Calculated properties

When a two-dimensional structure of ScSbSeTe2 (biaxially strained in plane by +2%) is calculated with SevenNet-0 (machine-learned potential), the wavenumber of the lowest-lying optical phonon at the Brillouin zone centre (negative if imaginary) is 35.35 1/cm.

We ran PET-MAD-S 1.6 (machine-learned potential) on Pb2MgSe2Te [P-3m1, trigonal] (uniaxial [0001] strain of +2.4%, laterally clamped) and found that its wavenumber of the lowest-lying optical phonon at the Brillouin zone centre (negative if imaginary) is 32.68 1/cm.

When Fe9NiPd2 [P4/mmm] is calculated with EAM (force field) (remark: doubtful: it relaxed to a cell whose proportions differ from the given one's by over 8%), the wavenumber of the lowest-lying optical phonon at the Brillouin zone centre (negative if imaginary) is 103.6 1/cm.

We ran SevenNet-l3i5 (machine-learned potential) on La2BiAlO6 [R-3, rhombohedral] and found that its wavenumber of the lowest-lying optical phonon at the Brillouin zone centre (negative if imaginary) is 105.0 1/cm.